DFT results

Formula & Symmetry & Functional & Mean Bader charge on lanthanum atoms [e] & Mean Bader charge on palladium atoms [e] & Mean Bader charge on zinc atoms [e] & Mean Bader charge on silicon atoms [e] \\
\hline
La₃Pd₂Zn₂Si₄ & #71 & r²SCAN & 1.49 & -0.79 & -0.44 & -0.50 \\